First-principles data

B2GP-PLYP-D3(BJ)//ωB97X-D3(BJ) run on gas-phase dissociative electron attachment e⁻ + GeF(hmds) → Ge(hmds)⁻ + F, hmds: bis(trimethylsilyl)amido (remark: not checked against measurements) finished: thermochemical threshold at 0 K = 4.75 eV
r²SCAN molecular dynamics run on HBr-modified a-HfO2 (7.5 HBr per nm² added to the bare surface), recoil ejection of Br from the surface, kick along the outward normal to the Br atom, which has no covalent bonds to the surface and lies 2.23 Å below the highest atom, 1.19 nm² cell at 0 K, one trajectory after a recoil of 5.44 eV (remark: a learned potential made the glass) finished: increase in potential energy at t = 14.8 fs = 0.31 eV, increase in potential energy at t = 29.8 fs = 0.87 eV, increase in potential energy at t = 44.8 fs = 1.45 eV, increase in potential energy at t = 61.3 fs = 1.99 eV, increase in potential energy at t = 79.3 fs = 2.48 eV, increase in potential energy at t = 98.8 fs = 2.87 eV
r2SCAN meta-GGA run on anatase TiO2, Bi-for-Ti substitution (Bi_Ti), charge -1 finished: mean Bader charge on 4 O atoms at 2.2 Å from the defect centre = -1.16 e, mean Bader charge on 2 O atoms at 2.3 Å from the defect centre = -1.17 e, mean Bader charge on 4 Ti atoms at 3.2 Å from the defect centre = 2.31 e, mean Bader charge on 4 Ti atoms at 3.9 Å from the defect centre = 2.31 e, Bader charge on a single O atom at 3.9 Å from the defect centre = -1.17 e, mean Bader charge on 2 O atoms at 4.4 Å from the defect centre = -1.15 e
r²SCAN+rVV10 run on La2Si2O7 in the amorphous state, one Kr atom, at one cell's lowest site, centred 2.25 Å from the nearest atom of the undisturbed glass, closest contact Kr to O 2.88 Å, at rest (remark: a learned potential made the glass; bonds of the glass change) finished: Bader charge on Kr = 0.01 e, maximum displacement d_max of any glass atom = 1.34 Å, strain energy of the glass network = 0.49 eV, strain energy not recovered on removing the gas = 0.28 eV
r2SCAN meta-GGA run on alpha-Al2O3 [R-3c], In-for-Al substitution (In_Al), in its lowest form at each charge (remark: not checked against measurements) finished: lowest eigenvalue of the elastic dipole tensor in charge state 0 (positive for lattice expansion) = 13.8 eV, intermediate principal elastic dipole component, charge 0 (sign convention: positive = expansive) = 17.8 eV, highest principal component of the elastic dipole tensor, P_max (charge state 0, positive for expansion of the host) = 17.8 eV
r2SCAN meta-GGA run on amorphous oxide of In and Zn in the atomic ratio 1:5, Zn atom (bonded to 3 O; to 4 O without the defect; 3.11 Å from the defect) at an O vacancy holding one H (charge +1; as H on metal; the missing O was bonded to 4 Zn; nearest metals Zn at 1.9 Å, Zn at 2.0 Å, Zn at 2.1 Å, Zn at 2.1 Å and Zn at 3.5 Å) (remark: such values missed their lab check; a learned potential made the glass) finished: ⁶⁷Zn quadrupolar coupling constant C_Q = 56.8 MHz, electric-field-gradient (EFG) asymmetry η = 0.15
binary-encounter-Bethe (BEB) theory on G0W0 levels//ωB97X-D3(BJ) run on gaseous TaCl4(NC4H8), name: tetrachloro(pyrrolidino)tantalum (remark: not checked against measurements) finished: electron-impact total ionization cross section (TICS) at 10 eV = 0.0181 Å², electron-impact total ionization cross section (TICS) at 12 eV = 0.745 Å², electron-impact total ionization cross section (TICS) at 15 eV = 4.51 Å², electron-impact total ionization cross section (TICS) at 20 eV = 11.9 Å², electron-impact total ionization cross section (TICS) at 30 eV = 21.9 Å², electron-impact total ionization cross section (TICS) at 50 eV = 29.8 Å²
binary-encounter-Bethe (BEB) theory on G0W0 levels//ωB97X-D3(BJ) run on gaseous 4-ClC6H4NH2, name: 4-chloroaniline (remark: not checked against measurements) finished: peak position of the electron-impact ionization cross section = 72 eV
DD-r²SCAN run on A-La2O3, vanadium-for-La substitution, net spin 0 μB at charge +2 and 1 μB at charge +1 (remark: such values missed their lab check) finished: Franck–Condon relaxation energy in charge state +2 after a vertical transition from charge state +1 = 1.43 eV, Huang–Rhys factor in charge state +2, starting from the geometry of charge state +1 = 38, energy of the effective phonon mode at charge +2, 1D configuration coordinate for the +2/+1 transition = 34 meV, Franck–Condon relaxation energy in charge state +1 after a vertical transition from charge state +2 = 1.46 eV, Huang–Rhys factor in charge state +1, starting from the geometry of charge state +2 = 39, energy of the effective phonon mode at charge +1, 1D configuration coordinate for the +2/+1 transition = 33 meV
LAK on r²SCAN geometries run on amorphous oxide of Ga and Zn in the atomic ratio 1:2, Zn atom (bonded to 4 O; 3.32 Å from the defect) at an O vacancy holding one H (charge -1; as H on metal; the missing O was bonded to 1 Ga and 3 Zn; nearest metals Zn at 1.3 Å, Ga at 1.7 Å, Zn at 2.0 Å, Zn at 2.1 Å and Zn at 3.2 Å) (remark: such values missed their lab check; a learned potential made the glass; it may ionize in a larger cell; metals trap two of the electrons, and in HSE06 such forms are almost never as stable as charge +1) finished: ⁶⁷Zn quadrupolar coupling constant C_Q = 32.6 MHz
r²SCAN+rVV10 run on In-doped polar orthorhombic HfO2 (Pca2₁) with In on 6.25% of cation sites and charge-compensating vacancies on 1.56% of O sites, (111) film at +2% biaxial strain, one quasi-random Hf30In2O63 cell, uniform polarization reversal with oxygen crossing the cation planes, through Pbcm finished: mean displacement of the anion sublattice relative to the cation sublattice = 0.753 Å, mean effective charge of an anion over its switching displacement = -2.05 e
HSE06 on r²SCAN geometries run on amorphous In-Ga-Zn oxide (In:Ga:Zn = 2:1:3), O atom (bonded to 2 In and 1 Zn; 3.19 Å from the defect) at interstitial H (charge -1; as H on metal; nearest metals Ga at 1.6 Å, In at 1.9 Å, Zn at 2.7 Å, Zn at 3.0 Å and Ga at 3.2 Å) (remark: such values missed their lab check; a learned potential made the glass; usually not the lowest form at this charge) finished: nuclear quadrupole coupling constant C_Q of ¹⁷O = 6.00 MHz
rev-vdW-DF2 run on the reaction Rh(Me-amd)(CO)2* → Rh(CH3NC(CH3)NCH2)(CO)2* + H* on Rh(111) precovered with 10.2 O per nm², 1.57 nm² cell, Me-amd: N,N'-dimethylacetamidinate (remark: this method missed its lab check on clean surfaces' barriers; it binds differently on the clean surface) finished: ΔΔE_TS (covered − clean, each vs. gas phase) = 1.86 eV
B3LYP-D4/C-PCM run on second transition state of OH⁻-induced Si-Si bond cleavage in the Si cluster model Si(SiH3)F2-SiH3 in aqueous solution, 2 further explicit waters, etchant at 1 mol/L, associative path; at this point: Si-Si breaks finished: r(Si–Si_leaving) = 3.347 Å, abs(ν_imag) = 54 cm^-1
r2SCAN meta-GGA run on trigonal Ni2Al3 [P-3m1], Ga diffusion by exchange with a vacancy, on Ni's site, paired with a vacancy of Ni finished: transition-state gallium magnetic moment = 0 μ_B, defect relaxation volume in the saddle-point configuration = 8.6 Å3, d_min(Ga-Al) at the TS = 2.54 Å, d_min(Ga-Ni) at the TS = 2.61 Å
HSE06 hybrid DFT run on sinoite (Si2N2O), N–N complex (N_O–N_O), charge -1, spin 1/2, about Cs symmetry, nucleus: N with 2 Si at 1.62 Å, part of the defect, 4.02 Å from the atom with the most spin (remark: this charge is never the stable one) finished: isotropic ¹⁴N hfcc = 1.51 MHz, ¹⁴N anisotropic hyperfine constant b (A∥ = a + 2b) = 0.50 MHz, ¹⁴N quadrupole coupling constant e²qQ/h = 0.81 MHz, EFG asymmetry (Vxx − Vyy)/Vzz = 0.48, integrated spin magnetization in the atom's Voronoi volume = 0.008 electrons, s-projected spin magnetization within the atom's PAW sphere = 0.001 electrons
HSE06 hybrid DFT run on Si dangling bond with three C neighbors and an added S atom near the polar 4H-SiC/SiO2 interface, 0.8 Å into the 4H-SiC from interface 1, the Si face, (0001), of 4H-SiC against SiO2 (remark: one site in one model; the site was built around H, so may be tight; a lower structure may be missing; the passivant also bonds to other atoms; not checked against measurements) finished: binding energy with respect to atomic S (positive = exothermic binding), q = -1 → -1 = 4.25 eV, energy cost of removing the bound S as a free atom with EF at mid-gap of 4H-SiC = 2.61 eV, binding energy relative to an isolated S atom with the Fermi level at the conduction band minimum of 4H-SiC (positive = bound) = 4.25 eV
ωB97M-V/SMD//B3LYP-D4 run on reaction producing In(OH)2(NH2)(H2O) plus InCl3(H2O) from In(OH)2(NHInCl2(H2O))(H2O) and HCl in aqueous medium, undissociated molecules at 1 mol/L in pure water, no explicit solvent (remark: checked against only a few measurements) finished: reaction free energy at 25 °C = -71.1 kJ mol⁻¹, ΔE_elec of reaction = -59.1 kJ mol⁻¹
r²SCAN on r²SCAN+rVV10 geometries run on TiSi2(001) (Strukturbericht C54, clean surface), intact adsorbed HCHO, coverage 0.64 per nm² (remark: the thin slab distorts; the surface is metastable, as it has a lower form) finished: work function after adsorption = 3.72 eV
RPBE on r²SCAN geometries run on initially bare Mo(110), then modified (added Cl: 4.8 per nm²), recoil ejection of MoCl2 from the surface, kick along the outward normal to the group MoCl2 as a whole with ligands that it shared with its neighbours, which has 10 Mo-Mo and 4 Cl-Mo bonds to the surface and whose Mo lies 1.82 Å below the highest atom, 0.84 nm² cell at 0 K (remark: the same calculation in r2SCAN missed its lab check on differences between elements' cohesive energies) finished: frozen-geometry removal energy E_rem of neutral MoCl2 = 8.81 eV
HSE06//r²SCAN+rVV10 run on α-cristobalite SiO2(101) in reconstructed form, with surface NH2, after adsorption of 1.2 HF per nm², removal of one surface atom as H2O(g), 1.63 nm² cell (remark: not checked against measurements; an upper bound; the surface is metastable, as it has a lower form) finished: lowest removal energy found among the sites, with any ligands supplied by the surface = 4.13 eV
r²SCAN+rVV10 run on hydroxylated MgO(111) surface (13.1 bridging OH per nm²) after adsorption of 4.4 HCl per nm², 0.92 nm² cell (remark: a rebuilt layer, which a real surface needn't reach) finished: E_vac(modified) − E_vac(unmodified), each relative to the potential deep in the slab = 3.41 eV
rev-vdW-DF2 run on decomposition of adsorbed SiH2I2 to adsorbed SiH2I and adsorbed I on silicon-terminated NbSi2(10-12) with 13.7 preadsorbed silicon atoms per square nanometer, 1.53 nm² cell (remark: not checked against measurements; the surface itself rearranges; the layer has a lower arrangement that the search missed) finished: energy of reaction with all species adsorbed separately = -1.09 eV
r2SCAN meta-GGA run on rutile SnO2 [P42/mnm], Si-for-O substitution (Si_O) finished: net atomic charge of Si from Bader analysis, defect charge state +5 = 3.30 e
r²SCAN+rVV10 run on dangling bond on Si bonded to two O and one Ge, near the interface between SiO2 and the underlying Ge(001), 1.1 Å into the amorphous SiO2 from interface 2, total charge 0, reaction: Si• + HCl → Si-Cl + H (remark: one path at one site in one model; the products have a lower arrangement; not checked against measurements) finished: FS energy referenced to the separated reactants, neutral dangling bond and gas-phase HCl = 0.16 eV
r²SCAN on HSE06 geometries run on diamond cubic Si, Ni–B complex (Ni_i–B_Si), charge 0, spin 1/2, about Cs symmetry, nucleus: Si with 4 Si at 2.36 to 2.38 Å, 2.93 Å from the atom with the most spin, mean of 2 alike (remark: another electronic state than HSE06's; the isotropic part lacks core polarization) finished: isotropic ²⁹Si hyperfine parameter A_iso = 0.58 MHz, anisotropic ²⁹Si hyperfine constant b (A∥ = a + 2b) = 0.28 MHz
ωB97M-V//ωB97X-D3(BJ) run on the gas-phase abstraction Co(tmeda)Cl2 + CH3 → Co(CH3N(CH2)CH2CH2N(CH3)CH3)Cl2 + CH4, tmeda: tetramethylethylenediamine (remark: this method missed its lab check on transition metals' reaction enthalpies; spin-contaminated) finished: H(products) − H(reactants) at 298 K = -73.9 kJ mol⁻¹, ΔrG(100 °C, 1 bar) = -68.2 kJ mol⁻¹, ΔrG(200 °C, 1 bar) = -66.5 kJ mol⁻¹, ΔrG(300 °C, 1 bar) = -64.8 kJ mol⁻¹, ΔrG(400 °C, 1 bar) = -63.0 kJ mol⁻¹
r²SCAN+rVV10 run on polar orthorhombic (Pca21) HfO2 with Ba on 6.25% of the cation sites and Nb on 12.5% of the cation sites, stress-free, one quasi-random Hf26Nb4Ba2O64 cell, uniform polarization reversal with oxygen crossing the cation planes, through Pbcm (remark: this method missed its lab check; real films switch at far lower fields) finished: ideal coercive field from the steepest point of the switching energy profile, forward = 13.8 MV/cm, intrinsic coercive field from the maximum slope of the switching path, backward = 14.8 MV/cm
r2SCAN meta-GGA run on monoclinic Ni3Sn4 [C2/m], Ni3Sn4-type structure, axes b < c < a, β = 105°, in shear on (001) along [010], other stresses relaxed finished: strain along the plane normal under 1.4% shear = 0.0 %, strain along the plane normal under 3.5% shear = 0.0 %, strain along the plane normal under 7% shear = 0.1 %, strain along the plane normal under 10.5% shear = 0.1 %, strain along the plane normal under 14% shear = 0.3 %, strain along the plane normal under 16.3% shear = 0.4 %
r2SCAN meta-GGA run on cubic GaAs [F-43m], Sn dopant on the Ga sublattice at the As-core Lomer dislocation (pure edge), Burgers vector 1/2⟨110⟩, line along ⟨110⟩, glide plane (001), core structure: 5/7 ring, one defect per 16.0 Å of line (remark: the crystal between the cell's cores is strongly sheared) finished: Sn nearest-neighbour distance at the dislocation core (q = +1) = 2.56 Å, Löwdin charge on Sn at the dislocation core in charge state +1 = 0.49 e, core-centre distance of the minimum-energy site, charge +1 = 9.6 Å, percentage excess in Voronoi volume, in the pristine core, at its preferred site in charge state +1 = 1.2 %
BEEF-vdW + harmonic transition-state theory on rescaled rev-vdW-DF2 geometries and vibrations run on inward diffusion of carbon at the Al-terminated (110) face of γ-TiAl, indices of the four-atom cell, 1.5 C atoms/nm², from its most stable site up to 2.15 Å deep to that 2.15 to 5 Å deep (remark: not checked against measurements; a whole plane shifted sideways, so it may depend on the slab's size) finished: base-10 logarithm of the rate constant in s⁻¹ at 200 °C = -13.1, base-10 logarithm of the rate constant in s⁻¹ at 300 °C = -8.5, base-10 logarithm of the rate constant in s⁻¹ at 400 °C = -5.2
r2SCAN meta-GGA run on amorphous oxide of In and Ga in the atomic ratio 1:5, O atom (bonded to 3 Ga at 1.84 to 2.05 Å), defect-free, quenched sample 3 (remark: such values missed their lab check; a learned potential made the glass) finished: nuclear quadrupole coupling constant C_Q of ¹⁷O = 4.71 MHz, electric-field-gradient (EFG) asymmetry η = 0.42